First-principles data

## the reaction cyclo[CH2CH2CHCHCH2CHCHCH]* + O* → cyclo[CCH2CH2CHCHCHCH2CH]* + OH* on Ir(100)
harmonic transition-state theory on optB88-vdW//rev-vdW-DF2 results
remark: the same calculation in rev-vdW-DF2 missed its lab check on barriers
log10 of the forward rate constant in s⁻¹ at 200 °C, per site at unit coverages: 6.5
log10 of the forward rate constant in s⁻¹ at 300 °C, per site at unit coverages: 7.5
log10 of the forward rate constant in s⁻¹ at 400 °C, per site at unit coverages: 8.3
log₁₀(k_−1/s⁻¹), reverse step, per site with θ = 1 for each reacting adsorbate, T = 300 °C: 6.3

## fluorinated monoclinic HfO2(-111), with 18.3 F per nm², one impact of a neutral 50 eV Ne atom, incident along the normal, on a line that passes 1.14 Å from F 1.0 Å above the top and 1.30 Å from Hf 0.5 Å below the top, slab at 0 K, depths below the host's highest atom, negative above it
r2SCAN molecular dynamics results
remark: one trajectory, not a mean
distance from the impinging particle to its closest neighbor after 20.3 fs of simulation time: 1.65 Å
distance from the impinging particle to its closest neighbor after 24.2 fs of simulation time: 1.57 Å
distance from the impinging particle to its closest neighbor after 27.7 fs of simulation time: 1.29 Å
distance from the impinging particle to its closest neighbor after 57.9 fs of simulation time: 1.72 Å
distance from the impinging particle to its closest neighbor after 155.1 fs of simulation time: 1.84 Å
distance from the impinging particle to its closest neighbor after 286.7 fs of simulation time: 2.22 Å

## zinc blende ZnO with Li on 8.33% of the cation sites and Sc on 8.33% of the cation sites, stress-free, one quasi-random Zn40Li4Sc4O48 cell
PBEsol results
remark: not checked against measurements
a-axis length: 4.556 Å

## SiGe (F-43m) with Cd on 6.25% of the Si sites (1.5×10²¹ cm⁻³), ordered alloy, periodic array of neutral dopants, at the undoped r2SCAN lattice, no spin-orbit coupling
HSE06 on r2SCAN geometries results
remark: not checked against measurements
Fermi level depth below the valence band maximum (undoped host, rigid-band approximation, same hole concentration): 0.672 eV
electronic density of states at EF from the undoped band structure, held rigid with the same number of valence band holes: 7.6e+21 per eV per cm³

## wurtzite GaN (P63mc), B on Ga's site next to Zn on Ga's site, charge 0, spin 1/2, about C1 symmetry, nucleus: B with 3 N at 1.49 to 1.55 Å, part of the defect, 2.78 Å from the atom with the most spin
HSE06 results
remark: in a test radical the isotropic part was over 25% off the all-electron value
smallest-magnitude ¹¹B A-tensor principal component: 0.41 MHz
boron-11 HFC principal value (second largest in magnitude): -1.47 MHz
largest-magnitude principal value of the ¹¹B hyperfine tensor: -1.55 MHz
core spin-polarisation contribution to the ¹¹B Fermi contact term: 0.86 MHz

## gas-phase ligand exchange Ni(CH2CHCH2)Cp + Al(N(CH3)2)3 → Ni(N(CH3)2)Cp + Al(CH2CHCH2)(N(CH3)2)2
PW6B95-D3(BJ)//ωB97X-D3(BJ) results
remark: not checked against measurements
ΔrH(298 K): 113.5 kJ/mol

## wurtzite aluminum nitride, nearest-neighbor Mg_{Al}–Ti_{Al} pair, charge 0, atom: N with 1 Ti at 1.87 Å, 2 Al at 1.88 Å and 1 Mg at 2.07 Å, 1.9 Å from the defect
r2SCAN results
ground-state Bader charge of N: -2.04 e
change in N Bader charge relative to the perfect crystal: 0.36 e

## AlAs (F-43m), in tension along [211], other stresses relaxed
r2SCAN results
tensile stress (true) at 1% extension: 1.19 GPa
tensile stress (true) at 2.5% extension: 2.93 GPa
tensile stress (true) at 5% extension: 5.75 GPa
tensile stress (true) at 7.5% extension: 8.36 GPa
tensile stress (true) at 10% extension: 10.7 GPa
tensile stress (true) at 12.5% extension: 12.8 GPa

## 2H polytype of WSe2 (P63/mmc) with rhenium replacing 12.5% of the tungsten (2.0×10²¹ dopant atoms per cm³), bulk, neutral dopants in a periodic supercell, pristine r2SCAN+rVV10 lattice constants, C2v site symmetry, SOC neglected
HSE06 on r2SCAN+rVV10 geometries results
remark: not checked against measurements; another form is close in energy, and other methods may prefer it; its carriers are neither clearly free nor bound
calculated centre of gravity of the majority-spin impurity band in the band gap above the top of the valence band: 0.84 eV
calculated lower edge of the spin-up (majority) impurity band in the bandgap relative to EV: 0.44 eV
calculated top of the majority-spin in-gap impurity band relative to the VBM: 1.23 eV
occupancy of the majority-spin in-gap impurity band: 89 %
Re character of the majority-spin in-gap impurity band: 30 %
projection of the spin-up (majority) in-gap impurity band onto the atoms adjacent to Re: 19 %

## pristine Cu(111), surface Cu atom (bonded to 9 Cu, and to N of the adsorbate; level with the adsorbate-free surface's top heavy atom) beside intact adsorbed Co(CO)3(NO), coverage 1.14 × 10¹⁴ cm⁻²
r2SCAN on r2SCAN+rVV10 geometries results
Bader charge on Cu in the ground state: 0.17 e
final-state partial charge on Cu from Bader analysis, including the charge of the core hole: 0.64 e

## tantalum diboride (P6/mmm, hexagonal), vacancy-assisted rhodium migration, occupying the Ta lattice site, associated with a missing Ta atom
RPBE on r2SCAN geometries results
remark: not checked against measurements; activation energies built on it missed their lab check
migration barrier within the (001) plane: 4.45 eV
upper bound on the barrier to 3D long-range migration, Em: 7.33 eV
highest saddle-point energy for solute jumps, relative to the most stable solute–vacancy pair: 1.35 eV

## (CH3)3CNH2* → CH3C(CH2)(CH3)NH2* + H* on Ru(0001) precovered with 5.9 CH3/nm², periodic surface cell of 1.02 square nanometres
optB88-vdW//rev-vdW-DF2 results
remark: the same calculation in rev-vdW-DF2 missed its lab check on clean surfaces' barriers; any barrier to entering the layer is left out
transition-state level on the energy profile, with the gas-phase reactant as zero: -0.16 eV

## NiSi (Pnma), dissolved Be, rich limits set by the pure elements or spontaneous vacancies, ignoring other compounds
PBEsol on r2SCAN geometries results
remark: the same calculation in r2SCAN missed its lab check
equilibrium activation energy Q for diffusion via Si vacancies in the Ni-rich limit, measured from its lowest-energy site: 2.09 eV
equilibrium activation energy for diffusion by the Si vacancy mechanism, relative to its most stable site (Si-rich limit): 3.27 eV

## zero-bias junction of w-Ga0.67Sc0.33N(0001) with C-terminated TaC(111) on both sides, film thickness 8 cation planes, less abundant cation ordered in zigzag chains, rock-salt-structured TaC strained in-plane to match the film, atomically sharp interfaces, single-domain state
PBEsol on r2SCAN+rVV10 geometries results
remark: not checked against measurements
Ez in the film (+z along the out-of-plane polarization): 1.6 MV/cm

## bare GaSb(110), reaction Al(CH3)3(g) → Al(CH3)2* + CH3* (dissociative adsorption; Al(CH3)2 goes to the Sb atom and CH3 to the Ga atom) at two bonded surface atoms (bare Ga and bare Sb), 1.58 nm² simulation cell
transition-state theory on RPBE//r2SCAN+rVV10 results
remark: r2SCAN+rVV10 missed its lab check on barriers
base-10 logarithm of the per-site rate (s⁻¹, per free site) of barrier crossing from the gas at 1 Torr and 400 °C: -3.3
base-10 logarithm of the per-site rate (s⁻¹, per free site) of barrier crossing from the gas at 1 Torr and 550 °C: -2.7
base-10 logarithm of the per-site rate (s⁻¹, per free site) of barrier crossing from the gas at 1 Torr and 700 °C: -2.3

## additional B atom in a-Al60Ti40, averaged over structural models, ZPE neglected
PBEsol on rescaled r2SCAN geometries results
remark: not checked against measurements; a learned potential made the glass
E_perm per atom vs. α-rhombohedral B: 1.15 eV

## CH3CHI on O/Mo(110) at an O precoverage of 10.7 atoms/nm², periodic surface cell of 1.12 square nanometres
RPBE//rev-vdW-DF2 results
remark: the same calculation in rev-vdW-DF2 missed its lab check on clean surfaces; the layer rearranges into a higher form than its reference, and a lower one may exist; an adsorbed state may be short-lived; the layer has a lower arrangement that the search missed
energy of formation from CH4(g), HI(g) and H2(g): 2.43 eV

## zero-bias junction of w-AlN(0001) with O-terminated RuO2(101) on both sides, 8 cation planes thick, rutile RuO2 strained to fit the film, single domain, polarized from bottom to top, with one N vacancy in the outermost layer at the top interface, one per 50 Å², neutral cell, planes counted from the interface that the polarization points away from
r2SCAN+rVV10 results
remark: not checked against measurements; an electrode reconstructed
cation ⟨q_Bader⟩ in cation layer 7: 2.27 e
cation ⟨q_Bader⟩ in cation layer 8: 2.22 e

## adsorbate-free CoSi2(111) cut to expose an intact Si-Co-Si sandwich layer, surface Co atom (bonded to 7 Si, and to I of the adsorbate; 0.5 Å below the adsorbate-free surface's top heavy atom) beside reacted HfI4 (split into HfI3 (on Co and Si) and I (on Co and Si)), coverage 0.91 × 10¹⁴ cm⁻²
RPBE ΔSCF on r2SCAN+rVV10 geometries results
remark: its lab check passed, but had no case like this; other products may be lower
EB(Co 2p3/2) − EB(substrate Co 2p3/2): -0.24 eV

## alpha-Ga2O3 (R-3c), interstitial Zn, charge +2
r2SCAN + T-matrix results
remark: not checked against measurements; the defect's scattering is probably a little low; a charged defect's resonance can depend on the cell's size
lowest resonant phonon-scattering frequency, sharp or broad, from the scattering phase shifts: 3.0 THz

## a-InGaZnO (In:Ga:Zn = 4:1:1), Zn atom (bonded to 5 O at 1.92 to 2.28 Å), melt-quench model no. 6, without defects
r2SCAN with semicore states results
remark: such values missed their lab check; a learned potential made the glass
electric quadrupole interaction constant C_Q(⁶⁷Zn): -24.7 MHz

## ruthenium monosilicide (Pm-3m, cubic), Os_{i}
RPBE on r2SCAN geometries results
remark: not checked against measurements; it pushes an atom of Ru off its site
Os defect formation energy (reference: elemental bulk Os): 7.25 eV

## alpha-quartz silicon dioxide (P3221, trigonal), F_{i}, spin magnetic moments of 1 and 0 μB in charge states 0 and -1, respectively
r2SCAN results
remark: such energies were too low in their lab check
Eem^vert (e⁻ capture, initial q = 0): 3.77 eV
vertical absorption energy for exciting a valence band electron to the defect at charge 0: 2.84 eV

## the reaction Si(CH3)(OC(CH3)(CHC(CH3)(O)))* → SiOC(CH3)(CHC(CH3)(O))* + CH3* on Pt(111)
harmonic transition-state theory on r2SCAN+rVV10//rev-vdW-DF2 results
remark: the same calculation in rev-vdW-DF2 missed its lab check on barriers; the barrier may be too low, as DFT didn't follow the whole path
200 °C forward rate constant, log10(k/s⁻¹): -1.0
300 °C forward rate constant, log10(k/s⁻¹): 1.3
400 °C forward rate constant, log10(k/s⁻¹): 2.9
log₁₀(k_−1/s⁻¹), reverse step, per site with θ = 1 for each reacting adsorbate, T = 300 °C: 5.8